DFT results

We ran ωB97M(2) with measured sublimation enthalpies on Mo(s) formation from Mo(C6H6)2(g) and 24 H2O(g) with 12 CO2(g) and 30 H2(g) as by-products (remark: the same calculation in ωB97M-V missed its lab check) and found that its reaction enthalpy at 298 K is 8.00 eV.

When Y-site W (WY) in YAG (YAG) is calculated with HSE06 (remark: the carriers may be the host's own; a charge may not be stable), the lower end of the stable charge-state range is -1 e.

When an isolated slab with 3 metal-atom layers built from bulk P21/c Hf0.5Zr0.5O2 in the (011) orientation (alternating Hf and Zr planes, bare surfaces) is calculated with r2SCAN on r2SCAN+rVV10 geometries (remark: not checked against measurements), the specific surface energy (mean of both faces) is 1.74 J/m², the excess energy over the monoclinic bulk crystal (space group P21/c) is 1364.3 meV per cation and the absolute difference in E_vac between the top and bottom surfaces is 0.75 eV.

When the reaction Al(EtCp)(CH3)* → Al(EtCp)* + CH3* on Al/Ni-terminated NiAl(110) is calculated with harmonic transition-state theory on rev-vdW-DF2 (remark: this method missed its lab check on barriers), the log10 k_fwd (s⁻¹) at 200 °C is 8.6, the log10 k_fwd (s⁻¹) at 300 °C is 9.2, the log10 k_fwd (s⁻¹) at 400 °C is 9.6 and the log10 of the site-normalized backward rate constant in s⁻¹ at unit coverages, 300 °C is 9.6.

We ran r2SCAN on Si-site Ni (NiSi) in zinc-blende SiGe (ordered alloy, total magnetic moment 1 μB for q = -1 and 2 μB for q = -2) (remark: the spin is unsure; the carrier changes its orbital on the way; such barriers missed their lab check, and real ones can be far lower) and found that its ΔEb for electron capture, q = -1 (classical, from potential energy curves along the configuration coordinate) is 0.01 eV and its Marcus barrier for electron capture in charge state -1 is 0.02 eV.

When the etch step (*Ge)2(*GeF)GeF + HF(g) → (*Ge)2GeF2 + *GeHF (HF breaking the Ge-Ge dimer bond) on F/Ge(100)-(2×1) with F-Ge-Ge-F dimers (1.28 nm² surface cell) is calculated with r2SCAN+rVV10, the difference in outward supercell dipole between the transition state and the starting surface (TS minus surface) is 0.26 e Å, the charge q on the reacting F at the TS geometry by Hirshfeld partitioning is -0.07 e, the charge q on the reacting H at the TS geometry by Hirshfeld partitioning is 0.16 e and the Δμ⊥ per cell (initial surface → adsorbed products, outward positive) is 0.21 e Å.

We ran r2SCAN + spin-orbit coupling + Boltzmann transport with a constant relaxation time on Li2MgPb in Fm-3m (relaxed using the r2SCAN functional) (remark: the same calculation in r2SCAN missed its lab check on Hall coefficients for a constant mean free path; the mean Hall coefficient's sign depends on the scattering that is assumed) and found that its ordinary RH (295 K, B → 0) is -4.93 ×10⁻¹⁰ m³/C.

We ran B2GP-PLYP-D3(BJ)//ωB97X-D3(BJ) on the gas-phase ion-pair formation e⁻ + GeMe3(SiH3) → GeMe2(SiH3)⁺ + CH3⁻ + e⁻ (remark: not checked against measurements) and found that its minimum energy thermochemically required for the reaction at 0 K is 9.76 eV.